At the r2SCAN meta-GGA level, tetragonal Ca3CdO4 (I4/mmm, No. 139) shows an ε∞ (r2SCAN) of 3.99.

According to r2SCAN meta-GGA, orthorhombic ordered TlGaSe1.5S0.5 (Aea2, No. 41) has an ε∞ (r2SCAN) of 7.52.

At the r2SCAN meta-GGA level, trigonal Zn4Ta2O9 (P-3c1, No. 165) shows an ε∞ (r2SCAN) of 4.48.

According to r2SCAN meta-GGA, rhombohedral ScAlF6 (R-3, No. 148) has an ε∞ (r2SCAN) of 2.07.

According to r2SCAN meta-GGA, tetragonal Li2AcInSe4 (I-42m, No. 121) has an ε∞ (r2SCAN) of 6.12.

According to r2SCAN meta-GGA, orthorhombic Cs2Zn3S4 (Ibam, No. 72) has an ε∞ (r2SCAN) of 4.34.

According to r2SCAN meta-GGA, trigonal ordered W6PoSe5.5S5.5 (P3, No. 143) has an ε∞ (r2SCAN) of 11.72.

At the r2SCAN meta-GGA level, tetragonal CdIn2SnP4 (I-4, No. 82) shows an ε∞ (r2SCAN) of 10.22.

At the r2SCAN meta-GGA level, monoclinic Li2Sc2W3TeO16 (P2, No. 3) shows an ε∞ (r2SCAN) of 4.32.

According to r2SCAN meta-GGA, rhombohedral ordered MgTe0.8Se0.2 (R3m, No. 160) has an ε∞ (r2SCAN) of 7.33.

At the r2SCAN meta-GGA level, tetragonal Cd4OTe3 (I-42m, No. 121) shows an ε∞ (r2SCAN) of 8.73.

At the r2SCAN meta-GGA level, orthorhombic Li2HgSiO4 (Pmn21, No. 31) shows an ε∞ (r2SCAN) of 3.60.

According to r2SCAN meta-GGA, tetragonal ZnBe3Se4 (I-42m, No. 121) has an ε∞ (r2SCAN) of 5.79.

At the r2SCAN meta-GGA level, monoclinic Cs4ZnSe3 (P21/m, No. 11) shows an ε∞ (r2SCAN) of 3.64.

At the r2SCAN meta-GGA level, AlVO4 (P3121) shows an ε∞ (r2SCAN) of 2.92.

At the r2SCAN meta-GGA level, triclinic Ca17CuMo5ReO36 (P1, No. 1) shows an ε∞ (r2SCAN) of 4.34.

According to r2SCAN meta-GGA, Ba2SrH4Cl2 (I4/mmm) has an ε∞ (r2SCAN) of 3.40.

According to r2SCAN meta-GGA, tetragonal SrAl2ThO6 (P4/mmm, No. 123) has an ε∞ (r2SCAN) of 4.08.

At the r2SCAN meta-GGA level, TlNdS2 (R-3m) shows an ε∞ (r2SCAN) of 6.67.

At the r2SCAN meta-GGA level, trigonal Cd3Sn2TeI4Br4 (P-3m1, No. 164) shows an ε∞ (r2SCAN) of 6.85.

At the r2SCAN meta-GGA level, orthorhombic LaCuTe2 (Pnma, No. 62) shows an ε∞ (r2SCAN) of 11.56.

According to r2SCAN meta-GGA, MgCdSn2As4 (I-4) has an ε∞ (r2SCAN) of 11.69.

At the r2SCAN meta-GGA level, orthorhombic B3ON2F (Pnma, No. 62) shows an ε∞ (r2SCAN) of 2.93.

According to r2SCAN meta-GGA, alpha-Sr2V2O7 (P-1, No. 2) has an ε∞ (r2SCAN) of 3.42.